* terbium technetium silicide TbTc$_{2}$Si$_{2}$ (space group I4/mmm, tetragonal), (001) face: DFT-r2SCAN surface energy γ 1.72 J/m^2
* CrB-type NiB(010) surface, no spin: DFT-r2SCAN surface energy γ 1.96 J/m^2
* KPd2Ag (space group R-3m), (0001) surface: DFT-r2SCAN surface energy γ 0.64 J/m^2
* strontium palladium arsenide SrPdAs (space group P6$_{3}$/mmc, hexagonal), (10$\bar{1}$2) face: r²SCAN+rVV10 surface energy γ 0.97 J/m^2
* BaRh intermetallic (space group P6$_{3}$/mmc, hexagonal), (11$\bar{2}$0) face: DFT-PBE surface energy γ 0.61 J/m^2
* barium scandium telluride Ba$_{3}$ScTe$_{5}$ (space group P6$_{3}$/mcm, hexagonal), (11$\bar{2}$0) face: r²SCAN+rVV10 surface energy γ 0.55 J/m^2
* Cd2SF2 (space group P-3m1), (0001) surface: r²SCAN+rVV10 surface energy γ 0.68 J/m^2
* potassium barium telluride K$_{2}$BaTe$_{2}$ (space group Pnma, orthorhombic), (110) face: r²SCAN+rVV10 surface energy γ 0.30 J/m^2